An Al atom occupying a Ni lattice site in tetragonal HfNi₂Si₂ in I4/mmm (1 in 10) was studied in r²SCAN, where its lattice parameter a equals 3.709 Å, its cell length c equals 9.828 Å, its average distance from the impurity site to the 4 nearest atoms equals 2.405 Å and its relative change in volume per atom equals 1.308 %.

Hg substituting for Cd in AgCd2GaS4 in I-42m (1 in 8) was studied in r²SCAN, where its lattice parameter a equals 5.830 Å, its cell length c equals 11.05 Å, its average distance from the impurity site to the 4 nearest atoms equals 2.562 Å and its relative change in volume per atom equals 0.152 %.

Within r²SCAN, an I atom occupying a Te lattice site (4-fold site) in monoclinic Sc₄GeTe₄ in C2/m (1 in 24) is found to have a lattice parameter a of 13.68 Å, a lattice parameter b of 4.075 Å, a cell length c of 10.09 Å, an average distance from the impurity site to the 4 nearest atoms of 3.037 Å and a relative change in volume per atom of -0.014 %.

P substituting for C (site 2 of 2) in Hf5C3Sn2 in C2/m (1 in 9) was studied in r²SCAN, where its lattice parameter a equals 5.830 Å, its lattice parameter b equals 3.367 Å, its cell length c equals 17.19 Å, its average distance from the impurity site to the 6 nearest atoms equals 2.469 Å and its relative change in volume per atom equals 2.495 %.

Within r²SCAN, Si substituting for In in La4InGa2 in R-3m (1 in 4) is found to have a lattice parameter a of 5.335 Å, a cell length c of 26.00 Å, an average distance from the impurity site to the 14 nearest atoms of 3.451 Å and a relative change in volume per atom of 0.081 %.

trigonal AuCuSn₂ in P3̄m1 was studied in r²SCAN, where its lattice parameter a equals 4.251 Å, its cell length c equals 15.91 Å, its density equals 9.960 g/cm3, its mean NN distance equals 2.673 Å and its min. internuclear distance equals 2.452 Å.

A Ba atom occupying a Sr lattice site in α-SrCN₂ in Pnma (1 in 8) was studied in HSE06, where its lattice parameter a equals 12.56 Å, its lattice parameter b equals 4.017 Å, its cell length c equals 5.434 Å, its average distance from the impurity site to the 6 nearest atoms equals 2.787 Å and its relative change in volume per atom equals 2.155 %.

Within r²SCAN, a Ca atom occupying a Ba lattice site (site 2 of 2) in 6H-BaRuO₃ (1 in 6) is found to have a lattice parameter a of 5.681 Å, a cell length c of 13.99 Å, an average distance from the impurity site to the 12 nearest atoms of 2.840 Å and a relative change in volume per atom of -1.495 %.

A Na atom occupying a Ca lattice site (11-fold site) in rhombohedral Ca₂Pd₃Sn₂ in R3m (25% Na) was studied in r²SCAN, where its lattice parameter a equals 4.721 Å, its cell length c equals 22.72 Å, its average distance from the impurity site to the 11 nearest atoms equals 3.106 Å and its relative change in volume per atom equals -2.169 %.

Within r²SCAN, a Tl atom occupying an Al lattice site in cubic Ag₇Al in Fm3̄m (1 in 4) is found to have a lattice parameter a of 8.210 Å, an average distance from the impurity site to the 12 nearest atoms of 2.987 Å and a relative change in volume per atom of 1.726 %.

tetragonal La₂Sc₄Ge₃O₂ in I4/mmm was studied in r²SCAN, where its lattice parameter a equals 4.325 Å, its cell length c equals 23.78 Å, its density equals 5.282 g/cm3, its mean NN distance equals 2.456 Å and its min. internuclear distance equals 2.172 Å.

Within r²SCAN, a Hg atom occupying a Cd lattice site in monoclinic Cu₂CdGeS₂Se₂ in C2 (1 in 4) is found to have a lattice parameter a of 12.09 Å, a lattice parameter b of 5.632 Å, a cell length c of 5.644 Å, an average distance from the impurity site to the 4 nearest atoms of 2.625 Å and a relative change in volume per atom of 0.148 %.

An In atom occupying a Hg lattice site in monoclinic CdHgZnS₃ in P2₁ (1 in 6) was studied in r²SCAN, where its lattice parameter a equals 7.048 Å, its lattice parameter b equals 6.593 Å, its cell length c equals 7.048 Å, its average distance from the impurity site to the 4 nearest atoms equals 2.538 Å and its relative change in volume per atom equals 0.921 %.

An As atom occupying a S lattice site in a sheet of HfSn₂S₂Se₄ (1 in 6) was studied in r²SCAN, where its lattice parameter a equals 3.720 Å, its lattice parameter b equals 19.91 Å, its out-of-plane distance between the outermost atoms equals 3.276 Å, its average distance from the impurity site to the 3 nearest atoms equals 2.663 Å and its change in the in-plane area per atom equals 0.146 %.

Within r²SCAN, trigonal Ti₂Ni₃CuAl₂ in P3m1 is found to have a lattice parameter a of 4.020 Å and a cell length c of 7.579 Å.

Within HSE06, tetragonal ordered KNaS₀.₅Se₀.₅ in P4mm is found to have a lattice parameter a of 4.665 Å and a cell length c of 7.590 Å.

Within r²SCAN, a Tl atom occupying an In lattice site in monoclinic Ti₅In₂ in C2/m (1 in 8) is found to have a lattice parameter a of 9.839 Å, a lattice parameter b of 3.894 Å, a cell length c of 6.688 Å, an average distance from the impurity site to the 12 nearest atoms of 2.981 Å and a relative change in volume per atom of 0.133 %.

Within r²SCAN, a Pb atom occupying an Al lattice site (site 2 of 2) in monoclinic InAl₂B₂As₅ in Cm (1 in 6) is found to have a lattice parameter a of 6.678 Å, a lattice parameter b of 3.853 Å, a cell length c of 16.34 Å, an average distance from the impurity site to the 4 nearest atoms of 2.659 Å and a relative change in volume per atom of 2.876 %.

Within r²SCAN, PdIn in P6/mmm is found to have a lattice parameter a of 5.607 Å and a cell length c of 4.477 Å.

orthorhombic Mn₅Al in Cmmm was studied in PBEsol, where its lattice parameter a equals 3.881 Å, its lattice parameter b equals 8.800 Å, its cell length c equals 3.885 Å, its density equals 7.550 g/cm3, its mean NN distance equals 2.379 Å and its min. internuclear distance equals 2.323 Å.

Within r²SCAN, orthorhombic Sc₂AgZn in Pmma is found to have a lattice parameter a of 4.769 Å, a lattice parameter b of 3.380 Å, a cell length c of 9.560 Å, a density of 5.673 g/cm3, a mean NN distance of 2.889 Å and a mean separation ⟨d⟩ between zinc and its 14 closest neighbors of 3.105 Å.

Within r²SCAN, trigonal AcScTeO₆ in P312 is found to have a lattice parameter a of 5.372 Å and a cell length c of 5.313 Å.

An Au atom occupying a Zn lattice site (next to 4 Sc, 3 Zn and 4 Zr) in rhombohedral Sc₂Zr₃Zn₂ in R3m (1 in 8) was studied in r²SCAN, where its lattice parameter a equals 4.829 Å, its cell length c equals 21.61 Å, its average distance from the impurity site to the 11 nearest atoms equals 3.040 Å and its relative change in volume per atom equals 0.374 %.

Within r²SCAN, Ba substituting for Ac in AcZnPO in R-3m (1 in 8) is found to have a lattice parameter a of 4.116 Å, a cell length c of 32.99 Å, an average distance from the impurity site to the 4 nearest atoms of 2.642 Å and a relative change in volume per atom of 1.243 %.